Computed values

optB88-vdW//rev-vdW-DF2 predicts that SiH2OH adsorbed on Ru(10-11) (remark: the same calculation in rev-vdW-DF2 missed its lab check; some starts fell apart, so it may be short-lived) has a formation energy (against H2O(g), SiH4(g) and H2(g)) of -3.24 eV.